crystal; symmetry; theory; E_form [eV per atom]
Na₂MgZnP₂; Pna2₁, #33; DFT (r2SCAN); -0.60